Computed values

We ran HSE on hetaerolite (ZnMn2O4) (remark: the highest of several in any direction) and found that its zone-center LO phonon frequency is 741 1/cm. We ran revPBE on rhombohedral Sb2Te3 in R-3m (remark: it relaxed far from the starting structure; the highest of several in any direction) and found that its zone-center LO phonon frequency is 157 1/cm. We ran HSEsol on elpasolite Cs2NaFeCl6 (remark: the highest of several) and found that its zone-center LO phonon frequency is 307 1/cm. We ran GGA-PBEsol on normal spinel MgAl2O4 (remark: the highest of several) and found that its zone-center LO phonon frequency is 827 1/cm. We ran r2SCAN0 on matlockite-type BiOI (remark: the highest of several in any direction) and found that its zone-center LO phonon frequency is 526 1/cm. We ran PBE+D3 on tetragonal BiOBr (remark: the highest of several in any direction) and found that its zone-center LO phonon frequency is 502 1/cm. We ran r²SCAN on t-Na3PS4 (remark: the highest of several in any direction) and found that its zone-center LO phonon frequency is 562 1/cm. We ran BLYP on α-Mn3O4 (remark: the highest of several in any direction) and found that its zone-center LO phonon frequency is 608 1/cm. When MnWO4 in P2/c is calculated with DFT-LDA (remark: the highest of several in any direction), the zone-center LO phonon frequency is 769 1/cm. When BiTeI in P3m1 is calculated with HSEsol (remark: the highest of several in any direction), the zone-center LO phonon frequency is 159 1/cm. When o-TbMnO3 is calculated with r2SCAN+D3 (remark: the highest of several in any direction; with HSE06's ε∞), the zone-center LO phonon frequency is 737 1/cm. We ran r2SCAN+D4 on orthorhombic K3SbS4 (remark: the highest of several in any direction) and found that its zone-center LO phonon frequency is 389 1/cm. We ran revPBE+D3 on rock-salt EuS in Fm-3m (remark: the same as its TO mode, since it is a metal in this method) and found that its zone-center LO phonon frequency is 220 1/cm. Measurements on it find a zone-centre LO phonon of 278 cm⁻¹ (cubic, 2 K, IR measurement). When spinel Ag2MoO4 is calculated with RPBE (remark: the highest of several), the zone-center LO phonon frequency is 819 1/cm. We ran r2SCAN+U on 3R-CuFeO2 (remark: the highest of several in any direction; with PBEsol+U's ε∞) and found that its zone-center LO phonon frequency is 672 1/cm. When zircon-type NdVO4 is calculated with HSE (remark: the highest of several in any direction), the zone-center LO phonon frequency is 977 1/cm. When perovskite KCuF3 in I4/mcm is calculated with revPBE (remark: the highest of several in any direction), the zone-center LO phonon frequency is 489 1/cm. We ran r²SCAN on BiCu3S3 in P2_12_12_1 (remark: the highest of several in any direction) and found that its zone-center LO phonon frequency is 346 1/cm. When 1T-ZrS2 in P-3m1 is calculated with DFT-LDA (remark: the highest of several in any direction), the zone-center LO phonon frequency is 347 1/cm. We ran DFT-LDA on WOCl4 in I4 (remark: the highest of several in any direction) and found that its zone-center LO phonon frequency is 882 1/cm. When Li2GeO3 in Cmc2_1 is calculated with revPBE+D3 (remark: the highest of several in any direction), the zone-center LO phonon frequency is 876 1/cm. We ran r²SCAN on palmierite-type Ba3V2O8 (remark: the highest of several in any direction) and found that its zone-center LO phonon frequency is 936 1/cm. When monoclinic KLuW2O8 is calculated with r2SCANh (remark: the highest of several in any direction), the zone-center LO phonon frequency is 963 1/cm. We ran B3LYP on xenotime YPO4 in I41/amd (remark: the highest of several in any direction) and found that its zone-center LO phonon frequency is 1176 1/cm.